Task: estimate the rev-vdW-DF2 result for an adlayer of atomic Mo on Mo/N-terminated β-Mo2N(001) (1.08 nm² cell) (remark: at best metastable in rev-vdW-DF2; lies above a mixture of thinner and denser layers in rev-vdW-DF2).
Answer: eΦ at an adsorbate coverage of 11.1 per nm² 4.49 eV and mean net charge per adsorbate from Bader analysis, coverage 11.1 per nm² 0.11 e

Task: estimate the DFT (r2SCAN) result for a free-standing [2-1-10] nanowire (d = 1.14 nm) of tantalum(III) nitride (#187) (28 atoms per repeat, as Ta14N14) (remark: this method missed its lab check on elements' work functions; magnetic here, unlike the bulk, perhaps spuriously).
Answer: WF 4.51 eV